Crystal & Space group & Case & Functional & Remark & Result \\
\hline
SiC & F-43m, No. 216 & substitutional Cr on the Si site at the C-core 90° Shockley partial, Burgers vector 1/6⟨112⟩, line along ⟨110⟩, glide plane (111), core structure: glide set, with the double-period reconstruction, one defect per 12.3 Å of line & dielectric-dependent r²SCAN hybrid on r²SCAN geometries & the same calculation in r2SCAN missed its lab check in Si & Eb to the dislocation (q = 0, Eb > 0 attractive) 0.70 eV \\
InP & F-43m & Si on P's site at the In core of the Lomer edge dislocation, Burgers vector 1/2⟨110⟩, line along ⟨110⟩, glide plane (001), core structure: 5/7 ring, one defect per 16.7 Å of line & r2SCAN & this method missed its lab check in Si; the core shifts or is rebuilt, so it depends on the defects' spacing; the crystal between the cell's cores is strongly sheared & Eb to the dislocation (q = 0, Eb > 0 attractive) 0.98 eV \\
GaSb & F-43m, No. 216 & substitutional Cu on the Ga site at the Sb-core 90° Shockley partial, Burgers vector 1/6⟨112⟩, line along ⟨110⟩, glide plane (111), core structure: glide set, with the double-period reconstruction, one defect per 17.3 Å of line & r2SCAN & this method missed its lab check in Si; includes the potential of a charged line, which depends on the cell & Eb to the dislocation (q = -2, Eb > 0 attractive) 0.82 eV \\
Si & Fd-3m, No. 227 & interstitial W at a vacancy Frank partial dislocation, Burgers vector 1/3⟨111⟩, line along ⟨110⟩, fault plane (111), core structure: 5/7 ring, with every atom fourfold, one defect per 15.4 Å of line & HSE06 on r²SCAN geometries & the same calculation in r2SCAN missed its lab check & Eb to the dislocation (q = 0, Eb > 0 attractive) 1.73 eV; Eb to the dislocation (q = +1, Eb > 0 attractive) 1.47 eV \\
Ge & Fd-3m & S on Ge's site at the Lomer edge dislocation, Burgers vector 1/2⟨110⟩, line along ⟨110⟩, glide plane (001), core structure: 5/7 ring, one defect per 16.1 Å of line & r2SCAN & this method missed its lab check in Si; may be much too strong, as the cell's other dislocations add to the shear; the clean dislocation would itself be charged; the crystal between the cell's cores is strongly sheared & Eb to the dislocation (q = +2, Eb > 0 attractive) 1.01 eV \\
AlP & F-43m & Cu on Al's site at the Al core of the 30° Shockley partial, Burgers vector 1/6⟨112⟩, line along ⟨110⟩, glide plane (111), core structure: glide set, with its core atoms paired along the line, one defect per 15.5 Å of line & r2SCAN & this method missed its lab check in Si & defect–dislocation binding energy at EF = EV + 1.04 eV, positive for attraction 1.89 eV; defect–dislocation binding energy at EF = EV + 1.85 eV, positive for attraction 0.40 eV \\
C & Fd-3m, No. 227 & Li interstitial at the 30° Shockley partial dislocation, Burgers vector 1/6⟨112⟩, line along ⟨110⟩, glide plane (111), core structure: glide set, with its core atoms paired along the line, one defect per 10.1 Å of line & dielectric-dependent r²SCAN hybrid on r²SCAN geometries & the same calculation in r2SCAN missed its lab check in Si & Eb to the dislocation (q = +1, Eb > 0 attractive) 2.81 eV \\
Nb & Im-3m, No. 229 & substitutional W on the Nb site at the 1/2⟨111⟩ edge dislocation, dislocation with b = 1/2⟨111⟩ lying along ⟨112⟩ in the (110) slip plane, defect–image distance 8.0 Å along the line & r²SCAN on PBEsol geometries & this method missed its lab check in other metals; only the best place tried, as it's hardly bound or is repelled & Eb to the dislocation, positive if attractive -0.07 eV \\
GaAs & F-43m & O on As's site at the Ga core of the perfect 60° dislocation, Burgers vector 1/2⟨110⟩, line along ⟨110⟩, glide plane (111), core structure: glide set, with a 5/7 ring and a single period, one defect per 16.0 Å of line & r2SCAN & this method missed its lab check in Si & Eb to the dislocation (q = 0, Eb > 0 attractive) 1.38 eV \\
Al & Fm-3m & Pd on Al's site at the 1/2⟨110⟩ 60° dislocation, Burgers vector 1/2⟨110⟩, line along ⟨110⟩, glide plane (111), one defect per 8.5 Å of line & PBEsol & the same calculation in r2SCAN missed its lab check & Eb to the dislocation, positive if attractive 0.19 eV \\
AlAs & F-43m, No. 216 & Cu_i at the As core of the perfect 60° dislocation, Burgers vector 1/2⟨110⟩, line along ⟨110⟩, glide plane (111), core structure: glide set, with a 5/7 ring and a single period, one defect per 16.1 Å of line & dielectric-dependent r²SCAN hybrid on r²SCAN geometries & the same calculation in r2SCAN missed its lab check in Si; includes the potential of a charged line, which depends on the cell & Eb to the dislocation (q = +1, Eb > 0 attractive) 1.24 eV \\
Ta & Im-3m & S on Ta's site at the 1/2⟨111⟩ 71° mixed dislocation, Burgers vector 1/2⟨111⟩, line along ⟨111⟩, glide plane (110), one defect per 8.5 Å of line & r²SCAN on PBEsol geometries & this method missed its lab check & Eb to the dislocation, positive if attractive 1.85 eV \\